YZn (100) [Pm3̄m] deposited on BaTe (100) [Fm3̄m] was studied in r2SCAN+rVV10 (remark: this method failed a lab check: work of separation), where its work of separation per unit area equals 0.922 J m⁻².

Within r2SCAN, Sr₄OS₃ (Pmn2₁, orthorhombic) is found to have a total magnetic moment per atom of 0.00 μ_B/atom.

Sn₂Mg₃O₇ (Cmc2₁, orthorhombic) was studied in an estimate of the branch point (r2SCAN), where its charge neutrality level above the VBM equals 3.63 eV.

Within r2SCAN+rVV10, Bi (011̄2) [R3̄m] deposited on Sc₂O₃ (110) [Ia3̄] is found to have a shortest distance across the interface of 2.78 angstrom and an interfacial dipole energy of 0.492 eV.